DFT results

HSE06@PBE gives InGa₇Se₇S in P3m1 (+2% equibiaxial strain in (0001)) a calculated minimum direct energy gap of 1.121 eV.
BEEF-vdW gives Y₂Pt₄PbGa intermetallic in P-3m1 an electronic density of states near the Fermi level (within about 0.4 eV) of 0.482 states/eV per atom.